DFT results

crystal	symmetry	system	method	remark	principal value of the isotropic elastic dipole tensor, P, for q = +2 and E_F = E_VBM (positive = expansive) [eV]
diamond cubic Si	Fd-3m	Mg_{i} center, in the lowest-lying minimum on its diffusion path	DFT-PBEsol	the same calculation in r2SCAN missed its lab check	8.3